DFT results

Cu2O(100) with 5.6 bridging OH/nm² (model of native copper oxide), reaction O-H* + MoO2Br2 → O-MoOBr2(OH)*, lateral cell area: 1.43 nm² by r2SCAN+rVV10 (remark: not checked against measurements) => reaction energy from the separated reactants to the adsorbed products, with the surface annealed -1.92 eV
HI/Co(0001) by rev-vdW-DF2 => ZPE change on adsorption 0.02 eV, Bader net charge Q_ads 0.07 e, ΔΦ_ads at an area of 0.85 nm² per adsorbate -0.78 eV, maximum harmonic vibrational wavenumber of the adsorbate 1762 cm⁻¹
Ti3Pt5 (space group Ibam), r2SCAN structure, axes a < c < b by PBEsol + Boltzmann transport with a constant relaxation time (remark: the same calculation in r2SCAN missed its lab check on Hall coefficients for a constant mean free path) => initial slope dρ_H/dB of the ordinary Hall resistivity for B ∥ a at 295 K (negative if electron-like) 2.45 ×10⁻¹⁰ m³/C, ordinary low-field Hall coefficient R_H for B ∥ b at 295 K (negative for electrons) 3.14 ×10⁻¹⁰ m³/C, low-field ordinary Hall coeff. (295 K, B ∥ c, n-type negative) 4.12 ×10⁻¹⁰ m³/C, direction-averaged ordinary low-field Hall coefficient R_H at 295 K (negative for electrons) 3.24 ×10⁻¹⁰ m³/C
lithium–oxygen neutral-atom pair in isolation, vs. E_cm, classical scattering on the repulsive part of V(r), lowest state found by scalar-relativistic CCSD(T) (remark: not checked against measurements) => MTCS at 100 eV 0.807 Å², MTCS at 300 eV 0.352 Å², MTCS at 1000 eV 0.123 Å², MTCS at 3000 eV 0.0354 Å²